[DFT-r2SCAN] NiSi (space group Pnma), As-As pair (As on Si's site), MnP-type, supercell with 96 lattice sites, 3.77 Å apart after relaxation, sites 3.80 Å apart in the perfect lattice, 2 host neighbours in common: change in the relaxation volume on pairing = 0.1 Å³, largest displacement of a host atom = 0.08 Å, Bader charge of As = -0.13 e, shortest As-Ni distance = 2.30 Å, displacement of As off the lattice site = 0.02 Å